Calculations on HfCu₄Al₃ (P4/mmm) with DFT (PBEsol) yield a single-crystal elastic constant C33 of 190.2 GPa, a single-crystal elastic constant C44 of 77.11 GPa, a polycrystalline Poisson's ratio ν (Hill average) of 0.299, a longitudinal sound velocity vl (polycrystalline) of 5.331 km s⁻¹, a transverse elastic wave velocity in the polycrystal of 2.853 km s⁻¹ and a Debye temperature from elastic constants of 395.8 K. With DFT (PBEsol), we obtain for CaCuIn₅ (P4/mmm) a single-crystal elastic constant C33 of 73.17 GPa, a single-crystal elastic constant C44 of 9.60 GPa, a polycrystalline Poisson's ratio ν (Hill average) of 0.359, a longitudinal sound velocity vl (polycrystalline) of 3.271 km s⁻¹, a transverse elastic wave velocity in the polycrystal of 1.533 km s⁻¹ and a Debye temperature from elastic constants of 180.7 K. With DFT (PBEsol), we obtain for WAgGa (P4/nmm) a single-crystal elastic constant C33 of 178.3 GPa, a single-crystal elastic constant C44 of 56.73 GPa, a Drude plasma energy ħω_p averaged over directions of 2.974 eV, an in-plane Drude plasma frequency of 3.291 eV, an ωp ∥ c of 2.209 eV and a ⟨ρλ⟩ (orientational average) of 28.41 10⁻¹⁶ Ω m². Calculations on Ti₆VMoC₄ (R3m) with DFT (PBEsol) yield a single-crystal elastic constant C33 of 305.1 GPa, a single-crystal elastic constant C44 of 40.88 GPa, a polycrystalline Poisson's ratio ν (Hill average) of 0.360, a longitudinal sound velocity vl (polycrystalline) of 6.667 km s⁻¹, a transverse elastic wave velocity in the polycrystal of 3.115 km s⁻¹ and a Debye temperature from elastic constants of 450.6 K. Calculations on IrAlF₆ (R-3) with vdW-DF2 yield a single-crystal elastic constant C33 of 112.7 GPa, a single-crystal elastic constant C44 of 66.85 GPa, a polycrystalline Poisson's ratio ν (Hill average) of 0.208, a longitudinal sound velocity vl (polycrystalline) of 4.304 km s⁻¹, a transverse elastic wave velocity in the polycrystal of 2.614 km s⁻¹ and a Debye temperature from elastic constants of 375.6 K. Calculations on MoAgGa₂ (P4/mmm) with HSE06 hybrid DFT yield a single-crystal elastic constant C33 of 211.1 GPa, a single-crystal elastic constant C44 of 74.30 GPa, a polycrystalline Poisson's ratio ν (Hill average) of 0.313, a longitudinal sound velocity vl (polycrystalline) of 5.052 km s⁻¹, a transverse elastic wave velocity in the polycrystal of 2.636 km s⁻¹ and a Debye temperature from elastic constants of 353.2 K. With DFT (PBEsol), we obtain for Na₂SrAsF (P4/mmm) a single-crystal elastic constant C33 of 84.37 GPa, a single-crystal elastic constant C44 of 23.39 GPa, a polycrystalline Poisson's ratio ν (Hill average) of 0.202, a longitudinal sound velocity vl (polycrystalline) of 4.731 km s⁻¹, a transverse elastic wave velocity in the polycrystal of 2.892 km s⁻¹ and a Debye temperature from elastic constants of 345.3 K. With DFT (PBEsol), we obtain for ScRu₂GeP (I4mm) a single-crystal elastic constant C33 of 286.5 GPa, a single-crystal elastic constant C44 of 56.03 GPa, a polycrystalline Poisson's ratio ν (Hill average) of 0.313, a longitudinal sound velocity vl (polycrystalline) of 6.136 km s⁻¹, a transverse elastic wave velocity in the polycrystal of 3.200 km s⁻¹ and a Debye temperature from elastic constants of 427.5 K. Calculations on TiPdNi2Ge2 (P4mm) with DFT (PBEsol) yield a single-crystal elastic constant C33 of 265.1 GPa, a single-crystal elastic constant C44 of 33.75 GPa, a polycrystalline Poisson's ratio ν (Hill average) of 0.387, a longitudinal sound velocity vl (polycrystalline) of 5.144 km s⁻¹, a transverse elastic wave velocity in the polycrystal of 2.209 km s⁻¹ and a Debye temperature from elastic constants of 311.4 K. Calculations on CsCo₂P₂ (I4/mmm) with HSE06 hybrid DFT yield a single-crystal elastic constant C33 of 88.35 GPa, a single-crystal elastic constant C44 of 34.85 GPa, a polycrystalline Poisson's ratio ν (Hill average) of 0.194, a longitudinal sound velocity vl (polycrystalline) of 4.972 km s⁻¹, a transverse elastic wave velocity in the polycrystal of 3.063 km s⁻¹ and a Debye temperature from elastic constants of 375.6 K. Calculations on CaRuNiSi₂ (I-4m2) with DFT (PBEsol) yield a single-crystal elastic constant C33 of 196.2 GPa, a single-crystal elastic constant C44 of 81.51 GPa, a Drude plasma energy ħω_p averaged over directions of 4.264 eV, an in-plane Drude plasma frequency of 3.994 eV, an ωp ∥ c of 4.759 eV and a ⟨ρλ⟩ (orientational average) of 15.18 10⁻¹⁶ Ω m². With DFT (PBEsol), we obtain for Al₅P₂As₂Sb (R3m) a single-crystal elastic constant C33 of 142.3 GPa, a single-crystal elastic constant C44 of 33.49 GPa, a polycrystalline Poisson's ratio ν (Hill average) of 0.272, an empirically estimated Vickers hardness of 5.856 GPa, a longitudinal sound velocity vl (polycrystalline) of 6.051 km s⁻¹ and a transverse elastic wave velocity in the polycrystal of 3.386 km s⁻¹.